Computed values

| compound | space group | functional | result |
|---|---|---|---|
| monoclinic CuNb2Te4 | C2/m | DFT-r2SCAN | nearest-neighbour bond length d(Cu–Te) 2.61 Å; nearest-neighbour bond length d(Nb–Te) 2.76 Å |
| triclinic MgMn3Pd6 | P-1 | DFT-r2SCAN | nearest-neighbour bond length d(Mn–Pd) 2.63 Å; nearest-neighbour bond length d(Mg–Pd) 2.68 Å; Pd–Pd nearest-neighbor distance 2.72 Å |
| tetragonal RhSb2O6 | P42/mnm | DFT-r2SCAN | nearest-neighbour bond length d(Sb–O) 2.04 Å; nearest-neighbour bond length d(Rh–O) 2.06 Å |
| C8H14N4S | P-1 | r²SCAN+rVV10 | nearest-neighbour bond length d(H–N) 1.03 Å; nearest-neighbour bond length d(C–H) 1.09 Å; nearest-neighbour bond length d(C–N) 1.29 Å; nearest-neighbour bond length d(C–S) 1.68 Å |
| HfGa | Pbcm | DFT-r2SCAN | Ga–Ga nearest-neighbor distance 2.61 Å; nearest-neighbour bond length d(Hf–Ga) 2.69 Å |
| hexagonal CaAg5 | P6/mmm | DFT-r2SCAN | Ag–Ag nearest-neighbor distance 2.79 Å; nearest-neighbour bond length d(Ca–Ag) 3.22 Å |
| Ra4Fe2S4I5 | I4/m | r²SCAN+rVV10 | nearest-neighbour bond length d(Fe–S) 2.27 Å; nearest-neighbour bond length d(Ra–S) 3.28 Å; nearest-neighbour bond length d(Ra–I) 3.62 Å |
| tetragonal CsK2TcO4 | I-42m | DFT-r2SCAN | nearest-neighbour bond length d(Tc–O) 1.83 Å; nearest-neighbour bond length d(K–O) 2.62 Å; nearest-neighbour bond length d(Cs–O) 3.25 Å |
| Au2AgAl | P4/mmm | DFT-r2SCAN | nearest-neighbour bond length d(Au–Al) 2.68 Å; nearest-neighbour bond length d(Au–Ag) 2.92 Å |
| monoclinic IrAsTe | P21/c | DFT-r2SCAN | nearest-neighbour bond length d(Ir–As) 2.47 Å; nearest-neighbour bond length d(Ir–Te) 2.63 Å |
| tetragonal NaLi2AsS4 | I-42m | DFT-r2SCAN | nearest-neighbour bond length d(As–S) 2.17 Å; nearest-neighbour bond length d(Li–S) 2.44 Å; nearest-neighbour bond length d(Na–S) 2.94 Å |
| BaCo4Ge6 | I-42m | DFT-r2SCAN | nearest-neighbour bond length d(Co–Ge) 2.32 Å; nearest-neighbour bond length d(Ba–Ge) 3.13 Å |
| cubic Sc2NiPd | Fm-3m | DFT-r2SCAN | nearest-neighbour bond length d(Sc–Ni) 2.79 Å; nearest-neighbour bond length d(Sc–Pd) 2.79 Å |
| orthorhombic Cs2ZnSn3Se8 | P212121 | r²SCAN+rVV10 | nearest-neighbour bond length d(Zn–Se) 2.45 Å; nearest-neighbour bond length d(Sn–Se) 2.48 Å; nearest-neighbour bond length d(Cs–Se) 3.64 Å |
| cubic indium oxyhydroxide | P213 | DFT-r2SCAN | nearest-neighbour bond length d(O–H) 1.03 Å; nearest-neighbour bond length d(In–O) 2.15 Å |
| hexagonal ScPdZn | P-62m | DFT-r2SCAN | nearest-neighbour bond length d(Pd–Zn) 2.59 Å; nearest-neighbour bond length d(Sc–Pd) 2.80 Å |
| Sr3Mn2AmO8 | Amm2 | r²SCAN+U | nearest-neighbour bond length d(Mn–O) 1.91 Å; nearest-neighbour bond length d(Am–O) 2.35 Å; nearest-neighbour bond length d(Sr–O) 2.42 Å |
| trigonal Rb3Ag2SnCl9 | P-3m1 | r²SCAN+rVV10 | nearest-neighbour bond length d(Sn–Cl) 2.47 Å; nearest-neighbour bond length d(Ag–Cl) 2.57 Å; nearest-neighbour bond length d(Rb–Cl) 3.35 Å |
| monoclinic YScFe2Ge2C | Cm | DFT-r2SCAN | nearest-neighbour bond length d(Fe–C) 1.86 Å; nearest-neighbour bond length d(Fe–Ge) 2.40 Å; nearest-neighbour bond length d(Sc–C) 2.41 Å; nearest-neighbour bond length d(Y–C) 2.54 Å |
| Fr2AgAlI6 | Fm-3m | r²SCAN+rVV10 | nearest-neighbour bond length d(Al–I) 2.78 Å; nearest-neighbour bond length d(Ag–I) 3.01 Å; nearest-neighbour bond length d(Fr–I) 4.10 Å |
| trigonal HfTiAsP | P-3m1 | DFT-r2SCAN | nearest-neighbour bond length d(Ti–P) 2.46 Å; nearest-neighbour bond length d(Hf–P) 2.55 Å; nearest-neighbour bond length d(Ti–As) 2.66 Å |
| C14H22N2NiO4S4 | P-1 | r²SCAN+rVV10 | nearest-neighbour bond length d(N–H) 1.03 Å; nearest-neighbour bond length d(H–C) 1.09 Å; nearest-neighbour bond length d(C–O) 1.23 Å; nearest-neighbour bond length d(C–S) 1.72 Å; nearest-neighbour bond length d(Ni–S) 2.16 Å |
| tetragonal AgCu2TaSe4 | P-42m | r²SCAN+rVV10 | nearest-neighbour bond length d(Cu–Se) 2.42 Å; nearest-neighbour bond length d(Ta–Se) 2.46 Å; nearest-neighbour bond length d(Ag–Se) 2.63 Å |
| La3PuO4Cl4 | Pmm2 | DFT-r2SCAN | nearest-neighbour bond length d(Pu–O) 2.32 Å; nearest-neighbour bond length d(La–O) 2.38 Å; nearest-neighbour bond length d(La–Cl) 3.15 Å; nearest-neighbour bond length d(Pu–Cl) 3.18 Å |
| Sc2AuSe | Cmcm | DFT-r2SCAN | nearest-neighbour bond length d(Sc–Se) 2.73 Å; nearest-neighbour bond length d(Sc–Au) 2.79 Å |
| Rb3Cd4F12 | Im-3m | DFT-r2SCAN | nearest-neighbour bond length d(Cd–F) 2.18 Å; nearest-neighbour bond length d(Rb–F) 2.96 Å |
| orthorhombic Ca2Au9Zn2Sn | C222 | DFT-r2SCAN | nearest-neighbour bond length d(Au–Zn) 2.69 Å; nearest-neighbour bond length d(Zn–Sn) 2.69 Å; Au–Au nearest-neighbor distance 2.78 Å; nearest-neighbour bond length d(Ca–Au) 2.99 Å |
| hexagonal CaAuSb | P63/mmc | DFT-r2SCAN | nearest-neighbour bond length d(Au–Sb) 2.69 Å; nearest-neighbour bond length d(Ca–Au) 3.38 Å |
| Ba2Sr3Ag2 | C2/m | DFT-r2SCAN | nearest-neighbour bond length d(Sr–Ag) 3.31 Å; nearest-neighbour bond length d(Ba–Ag) 3.47 Å |
| monoclinic Sr2SnO(PO4)2 | C2/c | DFT-r2SCAN | nearest-neighbour bond length d(P–O) 1.52 Å; nearest-neighbour bond length d(Sn–O) 1.96 Å; nearest-neighbour bond length d(Sr–O) 2.53 Å |
| Y3Cu8In | R3m | DFT-r2SCAN | Cu–Cu nearest-neighbor distance 2.53 Å; nearest-neighbour bond length d(Cu–In) 2.96 Å; nearest-neighbour bond length d(Y–Cu) 2.96 Å |
| Ca2NiNb2O8 | C2/c | r²SCAN+U | nearest-neighbour bond length d(Nb–O) 1.85 Å; nearest-neighbour bond length d(Ni–O) 2.08 Å; nearest-neighbour bond length d(Ca–O) 2.21 Å |